Computed values

| Formula | Symmetry | Case | Method | Result |
|---|---|---|---|---|
| Au4Ga3Sb3 | P3m1 | Zn substituting for Au (site 3 of 4), 1 in 12 | r2SCAN | a 4.410 Å; c 13.09 Å; average of the 8 shortest interatomic distances from the doping site 2.742 Å; ΔV/V (per-atom volumes) -0.313 % |
| InPdPtLa | #160 | substitutional silver impurity at the indium site, 1 out of 8 | r2SCAN | a 4.637 Å; c 14.31 Å; average of the 6 shortest interatomic distances from the doping site 2.766 Å; ΔV/V (per-atom volumes) -0.597 % |
| Cd5Hg2S6Se | Imm2 | - | r2SCAN | a 4.194 Å; cell length b 4.195 Å; c 41.44 Å |
| Au4Ca3 | #148 | substitutional silver impurity at the gold site (site 1 of 3), 1 out of 16 | r2SCAN | a 13.81 Å; c 5.886 Å; average of the 8 shortest interatomic distances from the doping site 2.988 Å; ΔV/V (per-atom volumes) -0.167 % |
| CoCuBaF6 | #5 | - | PBEsol | a 5.593 Å; cell length b 9.010 Å; c 5.492 Å; crystal density 4.491 g/cc; mean nearest-neighbour distance 2.021 Å; conventional-cell β 92.87 deg |
| Y4S3O4 | #38 | - | r2SCAN | a 8.156 Å; cell length b 3.775 Å; c 12.07 Å; crystal density 4.607 g/cc; mean nearest-neighbour distance 2.274 Å; mean nearest-neighbour (NN) distance of yttrium for a coordination number of 4 2.246 Å |
| Zn6TiZr5 | #65 | - | r2SCAN | a 4.650 Å; cell length b 13.95 Å; c 6.601 Å; crystal density 6.952 g/cc; mean nearest-neighbour distance 2.806 Å; shortest interatomic distance d_min 2.764 Å |
| VSnS3Se | Ima2 | - | r2SCAN | a 7.668 Å; cell length b 10.37 Å; c 6.728 Å |
| PtSn2HfS8 | #12 | substitutional indium impurity at the tin site, 1 out of 4 | r2SCAN | a 12.50 Å; cell length b 7.454 Å; c 7.036 Å; average of the 6 shortest interatomic distances from the doping site 2.621 Å; ΔV/V (per-atom volumes) 0.347 % |
| Rh2V5Ta | #115 | substitutional molybdenum impurity at the tantalum site, 1 out of 4 | PBEsol | a 4.764 Å; c 4.829 Å; average of the 14 shortest interatomic distances from the doping site 2.771 Å; ΔV/V (per-atom volumes) -0.558 % |
| 1T-VSe2 | #164 | substitutional antimony impurity at the selenium site, 1 out of 18 | rVV10 | a 3.419 Å; c 6.196 Å; average of the 3 shortest interatomic distances from the doping site 2.831 Å; ΔV/V (per-atom volumes) 0.466 % |
| Li2Cs3Br5 | #44 | - | HSE06 | a 4.418 Å; cell length b 25.45 Å; c 6.225 Å |
| HgPbBaO2Br2 | #8 | substitutional lithium impurity at the mercury site, 1 out of 4 | r2SCAN | a 11.94 Å; cell length b 4.126 Å; c 8.314 Å; average of the 2 shortest interatomic distances from the doping site 1.927 Å; ΔV/V (per-atom volumes) -1.839 % |
| Cu4Ni2Sc | #139 | - | r2SCAN | a 6.101 Å; c 4.719 Å |
| β-FeSi2 | - | substitutional cadmium impurity at the silicon site (site 2 of 2), with 6.25% cadmium | r2SCAN | a 9.908 Å; cell length b 7.840 Å; c 7.849 Å; average of the 9 shortest interatomic distances from the doping site 2.572 Å; ΔV/V (per-atom volumes) 3.978 % |
| NaCl-type GaN | - | substitutional titanium impurity at the gallium site, 1 out of 27 | r2SCAN | a 4.230 Å; average of the 6 shortest interatomic distances from the doping site 2.103 Å; ΔV/V (per-atom volumes) 0.935 % |
| Ru3TiBa4O12 | #166 | substitutional potassium impurity at the barium site (site 2 of 2), 1 out of 8 | r2SCAN | a 5.713 Å; c 28.51 Å; average of the 12 shortest interatomic distances from the doping site 2.887 Å; ΔV/V (per-atom volumes) -0.248 % |
| Cd3SnTeSe3 | #42 | - | r2SCAN | a 8.305 Å; cell length b 8.312 Å; c 11.72 Å; crystal density 6.738 g/cc; mean nearest-neighbour distance 2.848 Å; mean nearest-neighbour (NN) distance of tellurium for a coordination number of 6 2.977 Å |
| Pd2ScY | #123 | - | r2SCAN | a 3.366 Å; c 6.933 Å; crystal density 7.329 g/cc; mean nearest-neighbour distance 2.899 Å; shortest interatomic distance d_min 2.850 Å |
| Ti5In2As | Fmmm | - | r2SCAN | a 5.793 Å; cell length b 5.794 Å; c 16.46 Å; crystal density 6.539 g/cc; mean nearest-neighbour distance 2.807 Å; mean nearest-neighbour (NN) distance of arsenic for a coordination number of 12 2.817 Å |
| Hg3MgSe2Te2 | #25 | substitutional copper impurity at the mercury site (next to 2 Se and 2 Te), 1 out of 12 | r2SCAN | a 4.454 Å; cell length b 4.426 Å; c 12.57 Å; average of the 4 shortest interatomic distances from the doping site 2.499 Å; ΔV/V (per-atom volumes) -2.425 % |
| PbSnS3 | Pnma | Bi substituting for Sn, 1 in 8 | r2SCAN+rVV10 | a 8.766 Å; cell length b 3.839 Å; c 14.09 Å; average of the 6 shortest interatomic distances from the doping site 2.719 Å; ΔV/V (per-atom volumes) 0.821 % |
| LaSi | - | (001) surface slab, with a thickness of about 12 Å | PBEsol | a 3.961 Å; cell length b 8.356 Å; mean nearest-neighbour distance 2.756 Å; vertical height h between the lowest and highest atoms 10.26 Å |
| MgIrCoAl | F-43m | - | PBEsol | a 5.935 Å; crystal density 9.610 g/cc; mean nearest-neighbour distance 2.570 Å; shortest interatomic distance d_min 2.570 Å |